{"formula": "BeZrN2", "sg": "P21/c", "xc": "PBE", "volume [Å³/atom]": 10.1}
{"formula": "tetragonal Mo4K3O13", "sg": "I4/mmm", "xc": "r²SCAN", "volume [Å³/atom]": 12.9}